Compound  Symmetry  Case  Theory  Computed band gap [eV]  experiment
Mg3Se2S  Pm  -  DFT-LDA  2.55  -
C4H12AgN2O6  C2/c  -  TM  0.00  -
NaClF  I4/mmm  -0.8% biaxial strain in the (110) plane  GGA-PBEsol  1.96  -
C4H3BrN2  P21/c  at 4 GPa  HLE17  3.53  -
PbSnS2 (lead tin sulfide)  Amm2  +1% biaxial strain in the (001) plane, other dimensions held  LDA (VWN)  0.63  unstrained PbSnS2 (Pnma): optical gap = 1.05 eV
Sr2CuPd3P4 (strontium copper palladium phosphide)  P-4m2  +1.5% biaxial strain in the (001) plane  r2SCAN meta-GGA  0.00  -
TaNb3AsP3  Cm  -4.5% biaxial strain in the (001) plane, other dimensions held  r2SCAN meta-GGA  0.00  -
AlB2-type MoB2  -  -  rev-vdW-DF2  0.00  band gap = 0 eV (hexagonal, metallic, no gap)
CaO2 (calcium oxide)  I4/mmm  at 4 GPa  DD-RSH-CAM  7.07  -
Mg2Be3Se4Te  Imm2  -  r2SCAN meta-GGA  1.98  -
UPd2Si2 (uranium palladium silicide)  I4/mmm  -  HSE06 hybrid DFT  0.00  band gap = 0 eV (ThCr2Si2 type, a metal, no gap)
Ti3V2N4 (titanium vanadium nitride)  C2/m  at 4 GPa  rev-vdW-DF2  0.00  -
AgAuNiSn  P3m1  -  HISS+SOC  0.00  -
CdGa2SnAs4 (cadmium gallium tin arsenide)  I-42m  -  HSE06 hybrid DFT  0.57  -
Pb2Zn3S5 (lead zinc sulfide)  R3m  -  GW (G0W0@r²SCAN)  1.39  -
ZrSiC2  P3m1  -  GGA-PBEsol  0.30  -